First-principles data

Al-site In (In_Al) (next to 4 N) in Al₅N₄As (space group Cm, no. 8) (1 of 15 replaced) was studied in PBEsol, where its density of states within about 0.4 eV of the Fermi level equals 0.094 states/eV per atom.

Within MS1, a (100)-oriented surface of Mg₃Hg₂Se₅ (magnesium mercury selenide) (space group I4̄m2, no. 119) (8.5 Å thick film) is found to have an electron affinity of 4.23 eV.

Within HSE06, a (100)-oriented surface of Sr₂Cu₃O₅ (strontium copper oxide) (space group Cmmm, no. 65) (5.8 Å thick film) is found to have a density of states within about 0.2 eV of the Fermi level of 0.188 states/eV per atom.

TaNbWMo (space group F-43m) was studied in PET-MAD-S 1.6 (machine-learned potential) (remark: without LO-TO splitting), where its top optical phonon equals 208 cm-1.

Within HSE06, a neutral Ga monovacancy (V_Ga) (site 1 of 3) in Sr₂PtZn₃Ga₄ intermetallic (space group P4̄m2, no. 115) (30-atom cell, chemical potentials of the pure elements) (remark: doubtful: it includes the strain energy of another functional's geometry) is found to have a defect formation energy of 0.89 eV.

orthorhombic Ag₃Sn was studied in GAM, where its density of states within about 0.4 eV of the Fermi level equals 0.252 states/eV per atom.

O substituting for N in Hf2ZrCN2 (space group C2/m) (1 in 10) was studied in OFR2 (remark: doubtful: it includes the strain energy of another functional's geometry), where its substitution energy equals -1.19 eV.

A neutral Ti-on-Pd antisite in Ti2Pt3Pd3 (space group P63/mmc) (48-atom cell) was studied in r²SCAN, where its mean outward shift of the defect site's first shell of neighbours equals 0.002 Å and its largest shift of a host atom equals 0.100 Å.

Within HSE06, a (010)-oriented surface of AgGeSiP₃ (space group Cm, no. 8) (7.5 Å thick film) is found to have an electron affinity of 4.94 eV.

Neutral In on the Se site (In_Se) (site 1 of 3) in In₄Se₃S (space group R3m, no. 160) (32-atom cell, chemical potentials of the pure elements) was studied in r2SCAN+D3(BJ) (remark: doubtful), where its defect formation energy equals 3.11 eV.

Cu-site Zn (Zn_Cu) in CaLaCuSe₂Te (space group Cmcm, no. 63) (1 of 6 replaced) was studied in PBEsol, where its substitution energy equals 0.43 eV.

Pt4Ni4Ge5Si3 (space group Cm) was studied in r2SCAN-L, where its density of states within about 0.4 eV of the Fermi level equals 0.325 states/eV per atom.

A (110)-oriented surface of Sc₃Rh₂Ag intermetallic (space group P4/mmm, no. 123) (4.5 Å thick film) was studied in HSE06 (remark: doubtful), where its density of states within about 0.2 eV of the Fermi level equals 0.618 states/eV per atom.

Within MACE-MPA-0 (machine-learned potential), a neutral Y monovacancy (V_Y) in YInSe₂ (yttrium indium selenide) (space group R3m, no. 160) (28-atom cell, chemical potentials of the pure elements) is found to have a defect formation energy of 4.09 eV.

Ca₂Mg₂CuSe₅ (calcium magnesium copper selenide) (space group Imm2, no. 44) was studied in HSE06 (remark: doubtful: it includes the strain energy of another functional's geometry), where its energy of mixing from Mg4CuSe5 and Ca4CuSe5 in the Immm structure equals 30.34 meV/atom.

Within r²SCAN, a (100)-oriented surface of Cs₂TlSb (cesium thallium antimonide) (space group Imm2, no. 44) (13.8 Å thick film) is found to have a surface energy of 0.26 J/m2.

A (112̄0)-oriented surface of KLaS₂ (potassium lanthanum sulfide) (space group R3̄m, no. 166) (6.4 Å thick film) was studied in GW (G0W0 from r2SCAN), where its calculated smallest direct gap equals 4.167 eV.

Within optB88-vdW, a two-dimensional crystal of SnO₂ (tin oxide) (space group P3̄m1, no. 164) (3L) is found to have a cleavage energy of 0.48 J/m2.

A (110)-oriented surface of Heusler ScPd₂Al (8.9 Å thick film) was studied in vdW-DF-cx, where its calculated band gap equals 0.00 eV.

A neutral Te interstitial in Co2PtTe4 (space group Fd-3m) (28-atom cell) was studied in HSE06, where its density of states within about 0.4 eV of the Fermi level equals 0.253 states/eV per atom.

Within HSE06, LiYCu₂P₂ (lithium yttrium copper phosphide) (space group P3̄m1, no. 164) is found to have a density of states within about 0.2 eV of the Fermi level of 0.035 states/eV per atom.

Within HISS, Pd₅Sn₂ intermetallic (space group Ibam, no. 72) is found to have a calculated band gap of 0.00 eV.

S-site Te (Te_S) (site 2 of 4) in Zr₂TiSnS₈ (zirconium titanium tin sulfide) (space group P2/m, no. 10) (1 of 16 replaced) was studied in r2SCAN+D3(BJ), where its lattice constant a equals 6.335 Å, its lattice constant b equals 3.619 Å, its lattice constant c equals 11.87 Å, its mean distance from the doped site to its 3 nearest neighbours equals 2.888 Å and its change in volume per atom equals 3.164 %.

O-site Cl (Cl_O) (next to 2 Cu) in Ca₂CuO₃ (calcium copper oxide) (space group Immm, no. 71) (1 of 15 replaced) was studied in r2SCAN+D3(BJ), where its substitution energy equals 3.16 eV.